Relaxed structures from a DFT study of B on Si's site next to Mg on Si's site in SiC (P63mc); 4H polytype

They can include metastable forms, forms that only their symmetry keeps from distorting, and reference structures, such as a clean host or a free molecule. Many lattices were held, and may come from another functional. Learned potentials proposed many of the starting structures, and made any amorphous part.

A supercell with the defect (1 B, 48 C, 1 Mg and 46 Si atoms, charge -2, net moment 1 μB), relaxed in r2SCAN:
96
Lattice="9.2337 5.3311 0 -9.2337 5.3311 0 0 5.3311 10.0772" pbc="T T T"
Si 4.639 2.712 0
B 6.139 5.334 0.014
Si 1.544 7.998 0.001
Si -0.027 10.637 0.012
C 6.153 5.329 1.786
C 1.54 2.664 1.89
C -6.157 5.33 1.887
C -3.077 5.327 1.886
C 0 5.328 1.887
C 3.079 5.328 1.889
C -4.614 7.997 1.892
C -1.539 7.994 1.887
C 1.539 7.993 1.896
C 4.618 7.993 1.886
C 0.001 10.658 1.899
C -1.537 2.649 2.051
Si -0.014 1.785 2.534
Si -4.612 4.432 2.508
Si -1.538 4.412 2.52
Si 1.54 4.44 2.512
Si 4.644 4.456 2.488
Si -6.156 7.111 2.512
Si -3.076 7.103 2.512
Si -0.004 7.102 2.516
Si 3.088 7.104 2.513
Si 6.171 7.088 2.499
Si -1.567 9.784 2.488
Si 1.538 9.772 2.52
C 1.539 4.439 4.416
C -1.539 4.457 4.427
C -6.154 7.102 4.41
C -3.077 7.107 4.41
C -0.001 7.108 4.416
C 3.079 7.102 4.411
C 6.139 7.092 4.419
C -4.613 9.77 4.402
C -1.545 9.773 4.407
C 1.542 9.769 4.416
C 4.615 9.767 4.406
C 0.018 12.429 4.435
Si -3.082 5.33 5.031
Si -0.004 5.332 5.043
Si 3.083 5.327 5.036
Si -7.692 7.991 5.045
Si -4.618 7.993 5.034
Si 1.543 7.991 5.036
Si 4.62 7.99 5.041
Si 7.69 7.994 5.023
Si -3.082 10.664 5.039
Si -0.001 10.662 5.04
Si 3.082 10.659 5.044
Si -1.542 7.995 5.052
C -0.001 5.328 6.929
C -4.626 7.983 6.914
C 1.546 7.989 6.912
C 4.618 8.003 6.93
C -6.154 10.66 6.93
C -3.079 10.668 6.915
C -0.004 10.665 6.917
C 3.08 10.661 6.934
C 6.136 10.655 6.898
C -1.545 13.333 6.925
C 1.541 13.328 6.929
C -1.545 7.991 6.956
Si -1.574 6.182 7.566
Si 1.533 6.221 7.559
Si -6.153 8.88 7.567
Si -3.11 8.899 7.577
Si 0.02 8.893 7.577
Si 3.078 8.885 7.568
Si 6.153 8.906 7.585
Si 4.633 11.542 7.594
Si -4.613 11.56 7.564
Si -1.543 11.553 7.556
Si 1.539 11.55 7.565
Si -0.003 14.212 7.561
C -3.241 8.975 9.385
C 0.148 8.963 9.388
C 7.558 11.216 9.42
C -1.543 11.563 9.45
C 1.515 6.224 9.454
C -6.175 8.882 9.459
C 3.104 8.891 9.459
C 6.16 8.971 9.48
C 4.711 11.502 9.489
C -4.623 11.598 9.456
C 1.566 11.573 9.457
C 0.006 14.193 9.456
Mg -1.562 7.969 10.046
Si -4.603 7.983 10.059
Si 1.544 8.024 10.063
Si -6.157 10.668 10.069
Si -3.096 10.656 10.057
Si 0.019 10.656 10.058
Si 3.126 10.67 10.068
Si -1.559 13.351 10.069

A supercell with the defect (1 B, 48 C, 1 Mg and 46 Si atoms, charge -2, net moment 1 μB), relaxed in HSE06:
96
Lattice="9.2337 5.3311 0 -9.2337 5.3311 0 0 5.3311 10.0772" pbc="T T T"
B 6.133 5.328 0.016
Si 1.544 7.998 0
Si -0.024 10.635 0.012
C 6.152 5.329 1.781
C 1.54 2.663 1.89
C -6.156 5.33 1.887
C -3.077 5.327 1.886
C -0.001 5.328 1.887
C 3.079 5.328 1.889
C -4.614 7.997 1.892
C -1.539 7.994 1.887
C 1.539 7.994 1.896
C 4.618 7.993 1.886
C 0.002 10.658 1.9
C -1.537 2.648 2.056
Si -0.013 1.784 2.535
Si -4.612 4.432 2.507
Si -1.538 4.413 2.522
Si 1.54 4.44 2.512
Si 4.644 4.457 2.487
Si -6.155 7.111 2.512
Si -3.076 7.103 2.512
Si -0.004 7.102 2.516
Si 3.088 7.104 2.513
Si 6.17 7.086 2.5
Si -1.568 9.785 2.487
Si 1.538 9.772 2.52
C 1.539 4.439 4.416
C -1.539 4.457 4.428
C -6.154 7.102 4.41
C -3.077 7.107 4.41
C -0.001 7.108 4.416
C 3.079 7.102 4.411
C 6.138 7.091 4.419
C -4.613 9.77 4.402
C -1.545 9.773 4.406
C 1.543 9.769 4.417
C 4.615 9.767 4.406
C 0.019 12.429 4.436
Si -3.083 5.33 5.03
Si -0.003 5.332 5.043
Si 3.083 5.327 5.036
Si -7.691 7.991 5.045
Si -4.618 7.992 5.034
Si 1.543 7.991 5.035
Si 4.62 7.99 5.042
Si 7.689 7.994 5.021
Si -3.083 10.663 5.039
Si -0.001 10.662 5.039
Si 3.082 10.659 5.044
Si -1.543 7.995 5.052
C -0.001 5.328 6.93
C -4.626 7.983 6.914
C 1.546 7.989 6.912
C 4.618 8.003 6.931
C -6.154 10.66 6.93
C -3.079 10.668 6.915
C -0.004 10.665 6.917
C 3.08 10.662 6.934
C 6.135 10.655 6.896
C -1.546 13.333 6.925
C 1.541 13.328 6.93
C -1.545 7.99 6.956
Si -1.575 6.181 7.561
Si 1.533 6.221 7.56
Si -6.153 8.88 7.568
Si -3.11 8.899 7.575
Si 0.02 8.894 7.575
Si 3.078 8.885 7.569
Si 6.153 8.907 7.586
Si 4.633 11.541 7.595
Si -4.613 11.559 7.564
Si -1.543 11.554 7.556
Si 1.539 11.55 7.565
Si -0.003 14.212 7.56
C -3.244 8.976 9.384
C 0.15 8.964 9.387
C 7.554 11.205 9.418
C -1.543 11.564 9.45
C 1.514 6.224 9.454
C -6.175 8.882 9.459
C 3.105 8.891 9.46
C 6.16 8.979 9.483
C 4.715 11.499 9.491
C -4.623 11.6 9.457
C 1.568 11.574 9.457
C 0.007 14.193 9.456
Mg -1.562 7.974 10.05
Si -4.604 7.981 10.059
Si 1.546 8.024 10.062
Si 4.641 8.044 10.076
Si -6.156 10.668 10.068
Si -3.097 10.657 10.056
Si 0.02 10.658 10.057
Si 3.126 10.67 10.068
Si -1.56 13.353 10.068

A supercell with the defect (1 B, 48 C, 1 Mg and 46 Si atoms, charge -2, net moment 1 μB), relaxed in PBEsol:
96
Lattice="9.2337 5.3311 0 -9.2337 5.3311 0 0 5.3311 10.0772" pbc="T T T"
Si 4.641 2.715 0.001
B 6.135 5.337 0.016
Si 1.543 7.999 0.002
Si -0.037 10.641 0.007
C 6.151 5.328 1.771
C 1.54 2.663 1.89
C -6.156 5.33 1.887
C -3.076 5.327 1.886
C -0.001 5.329 1.887
C 3.078 5.328 1.889
C -4.614 7.997 1.893
C -1.539 7.995 1.887
C 1.54 7.993 1.897
C 4.618 7.992 1.886
C 0.001 10.657 1.899
C -1.538 2.649 2.054
Si -0.011 1.782 2.534
Si -4.612 4.431 2.507
Si -1.538 4.416 2.521
Si 1.539 4.439 2.513
Si 4.644 4.457 2.487
Si -6.156 7.11 2.513
Si -3.075 7.104 2.512
Si -0.004 7.103 2.516
Si 3.088 7.103 2.514
Si 6.168 7.084 2.498
Si -1.569 9.786 2.486
Si 1.538 9.772 2.52
C 1.539 4.439 4.416
C -1.538 4.458 4.426
C -6.154 7.101 4.409
C -3.077 7.107 4.409
C -0.001 7.108 4.415
C 3.08 7.102 4.411
C 6.138 7.09 4.416
C -4.612 9.769 4.401
C -1.545 9.773 4.404
C 1.543 9.769 4.416
C 4.615 9.767 4.405
C 0.019 12.429 4.435
Si -3.082 5.331 5.03
Si -0.003 5.333 5.045
Si 3.083 5.326 5.036
Si -7.691 7.991 5.046
Si -4.618 7.992 5.034
Si 1.544 7.991 5.035
Si 4.62 7.99 5.042
Si 7.689 7.995 5.018
Si -3.082 10.663 5.039
Si -0.002 10.661 5.038
Si 3.082 10.659 5.045
Si -1.542 7.995 5.051
C 0 5.329 6.93
C -4.625 7.981 6.914
C 1.547 7.988 6.912
C 4.619 8.003 6.931
C -6.152 10.659 6.931
C -3.078 10.667 6.914
C -0.004 10.664 6.916
C 3.08 10.661 6.935
C 6.135 10.656 6.896
C -1.547 13.334 6.923
C 1.541 13.328 6.93
C -1.545 7.989 6.953
Si -1.574 6.18 7.576
Si 1.534 6.22 7.56
Si -6.152 8.879 7.568
Si -3.108 8.896 7.573
Si 0.019 8.891 7.572
Si 3.077 8.884 7.569
Si 6.154 8.909 7.587
Si 1.538 11.549 7.565
Si 4.634 11.541 7.597
Si -4.612 11.559 7.564
Si -1.543 11.555 7.555
Si -0.004 14.213 7.561
C -3.242 8.975 9.385
C 0.149 8.965 9.387
C 7.548 11.215 9.425
C -1.543 11.567 9.45
C 1.514 6.222 9.455
C -6.172 8.88 9.46
C 3.103 8.89 9.46
C 6.159 8.987 9.485
C 4.722 11.492 9.495
C -4.621 11.599 9.457
C 1.568 11.572 9.458
C 0.008 14.192 9.456
Mg -1.562 7.96 10.045
Si 1.545 8.02 10.064
Si -6.157 10.668 10.069
Si -3.094 10.659 10.059
Si 0.017 10.661 10.06
Si 3.126 10.67 10.068
Si 4.631 13.309 10.06
Si -1.56 13.357 10.069

A supercell with the defect (1 B, 48 C, 1 Mg and 46 Si atoms, charge -2, net moment 1 μB), relaxed in RPBE:
96
Lattice="9.2337 5.3311 0 -9.2337 5.3311 0 0 5.3311 10.0772" pbc="T T T"
Si 4.641 2.714 0
B 6.136 5.336 0.016
Si 1.543 7.998 0.002
Si -0.034 10.641 0.008
C 6.151 5.329 1.773
C 1.539 2.663 1.89
C -6.156 5.33 1.886
C -3.076 5.327 1.886
C -0.002 5.328 1.887
C 3.078 5.328 1.889
C -4.614 7.997 1.893
C -1.539 7.995 1.887
C 1.539 7.993 1.897
C 4.619 7.992 1.886
C 0.001 10.658 1.899
C -1.538 2.649 2.053
Si -0.012 1.783 2.534
Si -4.612 4.432 2.508
Si -1.538 4.415 2.521
Si 1.539 4.439 2.513
Si 4.644 4.457 2.487
Si -6.156 7.11 2.513
Si -3.075 7.103 2.512
Si -0.004 7.103 2.516
Si 3.088 7.104 2.513
Si 6.169 7.084 2.498
Si -1.569 9.786 2.487
Si 1.538 9.772 2.52
C 1.539 4.439 4.416
C -1.539 4.458 4.426
C -6.154 7.102 4.409
C -3.077 7.107 4.409
C -0.001 7.108 4.415
C 3.08 7.102 4.41
C 6.138 7.09 4.416
C -4.613 9.769 4.401
C -1.545 9.772 4.404
C 1.543 9.769 4.416
C 4.615 9.767 4.405
C 0.019 12.429 4.435
Si -3.083 5.331 5.03
Si -0.003 5.333 5.044
Si 3.083 5.326 5.036
Si -7.691 7.991 5.046
Si -4.618 7.992 5.033
Si 1.543 7.991 5.035
Si 4.62 7.99 5.042
Si 7.689 7.994 5.018
Si -3.082 10.663 5.039
Si -0.002 10.661 5.038
Si 3.082 10.659 5.045
Si -1.542 7.995 5.052
C 0 5.329 6.93
C -4.625 7.981 6.914
C 1.547 7.988 6.912
C 4.619 8.003 6.931
C -6.152 10.659 6.931
C -3.078 10.667 6.914
C -0.004 10.664 6.916
C 3.08 10.662 6.935
C 6.135 10.655 6.896
C -1.547 13.333 6.923
C 1.541 13.328 6.93
C -1.545 7.989 6.955
Si -1.574 6.181 7.573
Si 1.534 6.221 7.56
Si -6.152 8.879 7.568
Si -3.108 8.897 7.574
Si 0.019 8.892 7.574
Si 3.077 8.885 7.569
Si 6.154 8.908 7.587
Si 1.538 11.55 7.565
Si 4.633 11.541 7.597
Si -4.612 11.559 7.564
Si -1.543 11.554 7.556
Si -0.004 14.213 7.561
C -3.24 8.974 9.386
C 0.147 8.964 9.389
C 7.551 11.216 9.423
C -1.543 11.566 9.45
C 1.514 6.223 9.454
C -6.173 8.88 9.46
C 3.103 8.89 9.46
C 6.159 8.984 9.484
C 4.721 11.494 9.494
C -4.621 11.599 9.457
C 1.567 11.572 9.457
C 0.007 14.193 9.456
Mg -1.562 7.96 10.045
Si -4.603 7.978 10.06
Si 1.545 8.021 10.064
Si -6.157 10.668 10.068
Si -3.094 10.658 10.058
Si 0.017 10.66 10.059
Si 3.126 10.671 10.068
Si -1.561 13.356 10.068
